r2SCAN gives interstitial N at the (112)[1-10] symmetric tilt grain boundary in C11b MoSi2 (one solute atom per 0.82 nm²) (remark: not checked against measurements) a Rice-Wang change in the work of separation per solute atom (negative if embrittling) (solute at its most stable site on either fracture surface) of -1.76 eV, a change in the work of separation per area (solute at its most stable site on either fracture surface) of -0.34 J/m² and a free-surface segregation energy from an interstitial site in bulk MoSi2 (negative if bound) (solute at its most stable site on either fracture surface) of -3.34 eV. r2SCAN predicts that Cu (fcc) sigma-3 (112)[1-10] symmetric tilt grain boundary containing N (one segregated atom for every 0.63 nm² of boundary) (remark: only its sign was checked against measurements) has a Rice-Wang change in the work of separation per solute atom (negative if embrittling) (solute at its most stable site on either fracture surface) of -0.81 eV and a change in the work of separation per area (solute at its most stable site on either fracture surface) of -0.21 J/m². r2SCAN predicts that hcp Ru (10-12)[1-210] symmetric tilt grain boundary containing Zr (one segregated atom for every 0.69 nm² of boundary) (remark: only its sign was checked against measurements) has a Rice-Wang change in the work of separation per solute atom (negative if embrittling) (solute at its most stable site on either fracture surface) of -0.58 eV and a change in the work of separation per area (solute at its most stable site on either fracture surface) of -0.14 J/m². RPBE predicts that Mo(Ni) Σ3 (111)/[1-10] symmetric tilt grain boundary, bcc Mo host with Ni at the boundary (one segregated atom for every 0.69 nm² of boundary) (remark: only its sign in r2SCAN was checked against measurements) has a Rice-Wang change in the work of separation per solute atom (negative if embrittling) (solute at its most stable site on either fracture surface) of 0.17 eV. r2SCAN predicts that Al at the Σ9 symmetric tilt grain boundary with [1-10] tilt axis and (114) habit plane in fcc Ir (one segregated atom for every 1.25 nm² of boundary) (remark: only its sign was checked against measurements; the parted cell's thin grains changed as it relaxed) has a Rice-Wang change in the work of separation per solute atom (negative if embrittling) (solute at its most stable site on either fracture surface) of -0.47 eV and a change in the work of separation per area (solute at its most stable site on either fracture surface) of -0.06 J/m². PBEsol gives F at the W(110)/TiN(111) coincidence interface with N-terminated TiN (interfacial solute density of one atom per 0.99 nm², 14:13 surface cells in coincidence at 0.8°, TiN side strained by 0.8% and -2.2%) (remark: the same calculation in r2SCAN missed its lab check; an idealized interface, with no sites tried inside the TiN) a Rice-Wang change in the work of separation per solute atom (negative if embrittling) (solute on the TiN fracture surface) of -2.32 eV. PBEsol gives Ti on the Co site at the Σ11 (113)[1-10] symmetric tilt grain boundary in fluorite CoSi<sub>2</sub> (one segregated atom for every 0.94 nm² of boundary) (remark: not checked against measurements; the fracture surfaces are metastable) a Rice-Wang change in the work of separation per solute atom (negative if embrittling) (solute left where the cleavage finds it) of -0.55 eV. PBEsol predicts that Co at the coincidence interface of Mo(110) with Ti-terminated TiN(111) (one solute atom per 0.98 nm², matched at 14:13 surface cells, rotated by 0.8°, TiN strained by 0.2% and -2.7%) (remark: the same calculation in r2SCAN missed its lab check; an idealized interface, with no sites tried inside the TiN) has a Rice-Wang change in the work of separation per solute atom (negative if embrittling) (solute on the Mo fracture surface) of -0.22 eV.